Calculated properties

HSE06 on r2SCAN geometries predicts that an O atom (bonded to 2 Ga and 1 Zn at 1.85 to 1.99 Å) in amorphous In-Ga-Zn oxide (In:Ga:Zn = 1:3:6) (defect-free, quenched sample 3) (remark: such values missed their lab check; a learned potential made the glass) has a ¹⁷O quadrupolar coupling constant C_Q of 5.54 MHz.
r2SCAN+rVV10 predicts that a tetragonal PbTiO3(001) thin film (space group P4mm) with platinum (001) top and bottom electrodes shorted together (21 cation planes thick, ending in PbO, fcc Pt strained to fit the film, abrupt single-domain model, planes counted from the interface that the polarization points away from) (remark: not checked against measurements) has a Fermi-level density of states of cation layer 7 of 7.7e-06 per eV per cation, a Fermi-level density of states of cation layer 8 of 2.2e-06 per eV per cation, a Fermi-level density of states of cation layer 9 of 5.4e-07 per eV per cation, a Fermi-level density of states of cation layer 10 of 1.4e-07 per eV per cation, a Fermi-level density of states of cation layer 11 of 6.3e-08 per eV per cation and a Fermi-level density of states of cation layer 12 of 8.7e-08 per eV per cation.
r2SCAN on HSE06 geometries predicts that the As_N–V_Ga center in GaN (charge -2, spin 1/2, about Cs symmetry, nucleus: N with 3 Ga at 1.87 to 1.88 Å, 2.77 Å from the atom with the most spin, mean of 3 alike) has a ¹⁴N NQCC of -1.57 MHz and a spin density integrated over the atom's Voronoi cell of 0.126 electrons.
r2SCAN-D4//ωB97X-D3(BJ) gives RuF2⁺ formation from gas-phase RuOF2 (e⁻ + RuOF2 → RuF2⁺ + O + 2e⁻) (remark: not checked against measurements) a 0 K thermochemical limit for the reaction of 14.68 eV.